- CoPdNi5(11-20) slab (space group R3m), slab thickness = 5.0 Å: DFT-PBEsol total magnetic moment per atom 0.8 μB per atom
- RuCo3(10-10) slab (space group P-3m1), slab thickness = 4.4 Å: hybrid DFT (HSE06) total magnetic moment per atom 1.5 μB per atom
- Ir4Rh5Ni (space group P4/mmm): DFT-PBEsol total magnetic moment per atom 0.0 μB per atom
- Mn2TiS4(010) slab (space group C2/m), slab thickness = 8.2 Å: DFT-PBEsol total magnetic moment per atom 1.0 μB per atom
- Nb4MnRuIr6 (space group C2/m): DFT-PBEsol (remark: doubtful: it relaxed to a cell whose proportions differ from the given one's by over 8%) total magnetic moment per atom 0.1 μB per atom
- Ir2CoZn(100) slab (space group I-4m2), slab thickness = 9.2 Å: DFT (LDA) total magnetic moment per atom 0.2 μB per atom
- V3SnSe8 (space group P-3m1): DFT (LDA) total magnetic moment per atom 0.2 μB per atom
- CrIr5(110) slab (space group Amm2), slab thickness = 6.9 Å: DFT (r2SCAN) (remark: doubtful) total magnetic moment per atom 0.2 μB per atom